We ran DFT (r2SCAN) on Co3Ga2Al (P4/mmm) and found that its real part of the dielectric constant at a wavelength of 633 nm is 1.7.
When LiCoAs (P4/nmm) is calculated with DFT (r2SCAN), the real part of the dielectric constant at a wavelength of 633 nm is 1.5.
When RaHg4F12 (Im-3m) is calculated with DFT (r2SCAN), the real part of the dielectric constant at a wavelength of 633 nm is 0.25 and the imaginary part of the dielectric function at 633 nm is 0.43.
When Co4Ga3Al (P4/mmm) is calculated with DFT (r2SCAN), the real part of the dielectric constant at a wavelength of 633 nm is 1.7.
When ScMgRh4Al2 (P4/mmm) is calculated with DFT (r2SCAN), the real part of the dielectric constant at a wavelength of 633 nm is -0.34.